Computed values

1. monoclinic intermetallic Fe2Co3Sn (C2/m): DFT (r2SCAN) modulus of elasticity in shear 79 GPa, modulus of elasticity in tension 203 GPa
2. orthorhombic triphosphorus pentanitride (P3N5) (Pna2_1): DFT (r2SCAN) modulus of elasticity in shear 88 GPa, modulus of elasticity in tension 200 GPa
3. NaCaNi2Ti8N12 (Pmma): DFT (r2SCAN) modulus of elasticity in shear 84 GPa, modulus of elasticity in tension 223 GPa
4. orthorhombic As1 Be2 P3 (Imm2): DFT (r2SCAN) modulus of elasticity in shear 72 GPa, modulus of elasticity in tension 172 GPa
5. tetragonal zinc nickel oxide (ZnNi2O4) (I4_1/amd): r2SCAN+U modulus of elasticity in shear 69 GPa, modulus of elasticity in tension 185 GPa
6. antiperovskite Mn3ZnN: DFT (r2SCAN) modulus of elasticity in shear 79 GPa, modulus of elasticity in tension 197 GPa
7. cubic beryllia (BeO) (F-43m): DFT (r2SCAN) modulus of elasticity in shear 166 GPa, modulus of elasticity in tension 399 GPa; vs lab value: BeO (P63mc): shear modulus 161.8 GPa (polycrystal, 298 K), Young's modulus 310 GPa (ceramic, 98% BeO)